Q: What does r2SCAN give for neutral antisite Ir on the Cu sublattice in Al3 Cu2 Ir1 (space group P4/mmm) (24-atom supercell)?
A: The average DOS within approximately ±0.4 eV of the Fermi level is 0.271 states/eV per atom.

Q: What does HSE06 give for Ga substituting for Al (site 3 of 3) in RuNi4Al5 (space group P4/mmm) (1 in 20)?
A: The average DOS within approximately ±0.4 eV of the Fermi level is 0.296 states/eV per atom.

Q: What does LDA give for Si3 Sn1 (space group C2/m)?
A: The average DOS within approximately ±0.4 eV of the Fermi level is 0.194 states/eV per atom.

Task: estimate the HSE06 result for neutral antisite Mg on the Cu sublattice in Cu1 Mg7 O8 (space group P4/mmm) (64-atom supercell).
Answer: average DOS within approximately ±0.4 eV of the Fermi level 0.055 states/eV per atom

Q: What does PBEsol+SOC give for Bi2 La1 Sn1 (space group C2/m)?
A: The average DOS within approximately ±0.4 eV of the Fermi level is 0.652 states/eV per atom.

Q: What does PBEsol give for Bi incorporated on the Si sublattice in In1 La2 Si2 (space group P4/mbm) (1 in every 12 substituted)?
A: The average DOS within approximately ±0.4 eV of the Fermi level is 0.475 states/eV per atom.

Task: estimate the M06-SX result for Ge incorporated on the Al sublattice (next to 8 Al and 4 V) in Al6 Ta1 V1 (space group P4/mmm) (x_Ge = 16.7%).
Answer: average DOS within approximately ±0.4 eV of the Fermi level 0.241 states/eV per atom

Task: estimate the PBEsol result for Al1 Co1 La1 (space group Pbcm).
Answer: average DOS within approximately ±0.4 eV of the Fermi level 0.773 states/eV per atom